Calculated properties

WMoTe4 (space group P-6m2), Bi_Te center (next to 3 W), with 25% bismuth | rev-vdW-DF2 | lattice parameter a: 3.470 angstrom | c-axis lattice parameter: 14.62 angstrom | ⟨d⟩ from the doped site to its 3 NNs: 2.960 angstrom | relative variation of the volume per atom: 0.051 %
CdCl2-type NiCl2 (space group R-3m), Se substituting for Cl, under -4.5% of biaxial strain in the (0001) plane, 7.14% Se | PBE+D3(BJ) | total spin magnetic moment of the cell: 13 μ_B | maximum local spin moment: 1.412 μ_B
Ca2Pd3Ge (space group R-3m), Ca_Ge^{×} center, 24-atom simulation cell, with respect to the elemental phases | PET-OMAD-S (machine-learned potential) | formation energy E_f: 2.20 eV
WCSe (space group Pmn21), isolated sheet, thickness of 2 layers | PBE+D3(BJ) | vacuum work function: 4.26 eV